DFT results

NbWS4 (Cm)
functional: GGA-PBEsol
average DOS within approximately ±0.2 eV of the Fermi level: 0.451 states/eV per atom

211 MAX phase V2AlC, (10-10) slab, d_slab = 12.5 Å
functional: GGA-PBEsol
average DOS within approximately ±0.2 eV of the Fermi level: 0.717 states/eV per atom

Ga5AlN5P (R3), tin atom occupying a gallium lattice site (site 2 of 3), substituted fraction x = 1/10
functional: GGA-PBEsol
remark: doubtful: the moment doesn't fit the electron count, so bands are partly filled on this k-mesh
total spin moment per cell: 0.750 μ_B
highest spin moment of any atom: 0.140 μ_B

Sn3Ge2Si (P3m1), neutral germanium monovacancy (next to 1 Ge and 3 Si), 24-atom supercell, elemental reference states
functional: PET-OMAD-S (machine-learned potential)
defect formation enthalpy ΔHf: 1.33 eV